Computed values

With r2SCAN+rVV10, we obtain for SiH3(NMe2) adsorbed on fluorinated rutile SnO2(110), with 4.7 terminal F and 4.7 bridging F per nm² (coverage 0.78 per nm², reacted: its Si on 2 F, rearranged, and in the adsorbate 1 Si-H bond opened and 1 N-H bond formed) (remark: not checked against measurements; electrons probably enter the slab's conduction band, so it's sensitive to the cell and method; depends on the slab's thickness; other products may be lower) a reactive adsorption energy from the gas (negative if exothermic) of -2.90 eV. Calculations on m-ZrO2(-111), initially bare, θ(HF) = 3.0 nm⁻² (surface area of 1.33 nm² per cell) with HSE06//r2SCAN+rVV10 (remark: a rebuilt layer, which a real surface needn't reach) yield a shift of the vacuum level from the unmodified surface (against the potential deep in the slab) of -0.22 eV. With r²SCAN, we obtain for a nearest-neighbor As_Si–Cl_C pair in 4H-silicon carbide (4H structure, net charge 0, Cs-symmetric geometry) a mean distance from Cl to 2 Si neighbours (for the defect's Cl) of 2.192 Å and a net spin moment of 0 μB. With r2SCAN+rVV10, we obtain for the ligand transfer F* + B(CH3)3 → CH3* + BF(CH3)2, which hands CH3 to a top Al atom (originally bonded to 5 F) on α-AlF3(01-12) at its fivefold site (1.92 nm² cell) a C-Al distance at the transition state (a bond that the reaction forms) of 2.03 Å, a B-F distance at the transition state (a bond that the reaction forms) of 1.60 Å, a B-C distance at the transition state (a bond that the reaction breaks) of 2.06 Å and a lower bound on the transition state's imaginary frequency of 169 cm-1. Calculations on an isolated slab with 4 metal-atom layers built from bulk P42/nmc Hf0.5Zr0.5O2 in the (001) orientation (indexed using lattice parameters 3.6, 3.6 and 5.2 Å, Hf planes alternating with Zr planes, 2 exchange(s) of type O → 2 F per 26 Å² on each of the two surfaces) with LDA on r2SCAN+rVV10 geometries (remark: not checked against measurements; the film left that phase as it relaxed, and what it became depends on the search; the bare film is only metastable) yield an energy change from the bare film (per O replaced by 2 F, taking up HF and giving off H2O, negative if favorable) of -2.541 eV. Calculations on the reaction H2O → OH* + H* (dissociative adsorption) on clean InAs(110) (A = 1.57 nm² per surface cell) with r2SCAN+rVV10 yield a Bader charge of the reacting In atom at the transition state of 1.05 e, a Bader charge of the reacting As atom at the transition state of -0.52 e, a Bader charge of the reacting O atom at the transition state of -1.17 e and a Bader charge of the reacting H atom at the transition state of 0.06 e. Calculations on an H that isn't a hydroxyl's at an O vacancy holding one H (charge 0; with one electron trapped on metals) in low-density amorphous InGaZnO4 (5.24 g/cm³) with HSE06 on r2SCAN geometries (remark: not checked against measurements; a learned potential made the glass; such forms are almost never the stable ones; some sites may ionize in a larger cell; some sites aren't minima in HSE06; some sites have a separate and much higher structure than the next lower charge's) yield an isotropic ¹H hyperfine coupling (mean over the 6 sites where it's bonded to 1 Ga and 1 Zn) of 16 MHz, an isotropic ¹H hyperfine coupling (mean over the 9 sites where it's bonded to 1 In and 1 Zn) of 85 MHz and an isotropic ¹H hyperfine coupling (mean over the 5 sites where it's bonded to 2 Zn) of 67 MHz. Calculations on Zn2SnO4 (P4122) with Mo on 25% of the Sn sites (3.1×10²¹ cm⁻³) (periodic array of neutral dopants, at the undoped r2SCAN lattice, no spin-orbit coupling) with TASK on r2SCAN geometries (remark: not checked against measurements) yield a magnetic moment per dopant of 2 μB, a magnetic moment on Mo of 1.81 μB and a magnetic moment on Mo's neighbors of -0.05 μB.